PW91 predicts that Au3Ag3Sn2 [P-6m2] (remark: doubtful) has an electronic DOS in a window of about ±0.2 eV centered on the Fermi energy of 0.258 states/eV per atom.
PBE gives Ba2CrReO6 [Fm-3m, no. 225] (remark: doubtful) an electronic DOS in a window of about ±0.2 eV centered on the Fermi energy of 0.294 states/eV per atom, a spin polarization around the Fermi energy of -99.13 % and a largest local spin magnetic moment μ_spin of 2.085 μB.
PBE predicts that WMoN [I41md, no. 109] (under uniaxial strain of -2% in the [110] direction) has an electronic DOS in a window of about ±0.2 eV centered on the Fermi energy of 0.636 states/eV per atom, an E_strained − E_unstrained of 5.995 meV atom⁻¹ and a uniaxial normal stress (compression negative) of -7.815 GPa.
vdW-DF gives RuNi2Pb [Fm-3m, no. 225] an electronic DOS in a window of about ±0.2 eV centered on the Fermi energy of 1.590 states/eV per atom and a ⟨vF⟩ of 1.509 10⁵ m/s.
PBEsol predicts that AuCrTe2 [P-3m1] has an electronic DOS in a window of about ±0.2 eV centered on the Fermi energy of 0.374 states/eV per atom, a ⟨vF⟩ of 5.274 10⁵ m/s, a spin polarization around the Fermi energy of 26.54 % and a largest local spin magnetic moment μ_spin of 3.120 μB.
PBE+D3(BJ) predicts that Sn4GePb3 [Pm] has an electronic DOS in a window of about ±0.2 eV centered on the Fermi energy of 0.205 states/eV per atom.
PBE predicts that Co2PdNiGe4 [Pm, no. 6] has an electronic DOS in a window of about ±0.2 eV centered on the Fermi energy of 0.319 states/eV per atom.
optB88-vdW gives TaMoSTe3 [P3m1, no. 156] (under uniaxial strain of -1.2% in the [1-100] direction) an electronic DOS in a window of about ±0.2 eV centered on the Fermi energy of 0.585 states/eV per atom, an E_strained − E_unstrained of 1.387 meV atom⁻¹ and a uniaxial normal stress (compression negative) of -1.454 GPa.
r2SCAN+rVV10 gives Ge2SbGaTe5 [P3m1, no. 156] (biaxially strained by +3% in the (0001) plane) (remark: doubtful) an electronic DOS in a window of about ±0.2 eV centered on the Fermi energy of 0.147 states/eV per atom.
LAK predicts that ordered Sn0.4Ge0.2Si0.4 [R3m, no. 160] (biaxially strained by +2% in the (0001) plane) has an electronic DOS in a window of about ±0.2 eV centered on the Fermi energy of 0.021 states/eV per atom.
LDA predicts that MoGe [P213, no. 198] (lattice fixed to that of RuGe) has an electronic DOS in a window of about ±0.2 eV centered on the Fermi energy of 0.704 states/eV per atom.
PBE predicts that Na5NiSO2 [P4/mmm, no. 123] (biaxially strained by -2% in the (100) plane) has an electronic DOS in a window of about ±0.2 eV centered on the Fermi energy of 0.611 states/eV per atom, a spin polarization around the Fermi energy of -100 % and a largest local spin magnetic moment μ_spin of 0.749 μB.
r2SCAN+SOC predicts that HfGeSi [Fdd2, no. 43] (lattice fixed to that of TiGeSi) has an electronic DOS in a window of about ±0.2 eV centered on the Fermi energy of 0.257 states/eV per atom.
PBE predicts that Li3In [Fm-3m] has an electronic DOS in a window of about ±0.2 eV centered on the Fermi energy of 0.400 states/eV per atom and a ⟨vF⟩ of 8.468 10⁵ m/s.
RPBE gives AgCu2Ge [Pm] (-3% uniaxial strain along [010]) an electronic DOS in a window of about ±0.2 eV centered on the Fermi energy of 0.266 states/eV per atom.
PBE predicts that MgOsO3 [R-3, no. 148] has an electronic DOS in a window of about ±0.2 eV centered on the Fermi energy of 0.450 states/eV per atom, a spin polarization around the Fermi energy of 64.15 % and a largest local spin magnetic moment μ_spin of 0.836 μB.